We ran HSE06 on a Sn-on-Se substitution in Zn4SeS3 (P-43m) (an ordered alloy) and found that its r_min(Sn–Zn), charge state q = -1 is 2.50 Å, its Sn off-site displacement, q = -1 is 0.01 Å, its r_min(Sn–Zn), charge state q = -2 is 2.45 Å and its Sn off-site displacement, q = -2 is 0.02 Å.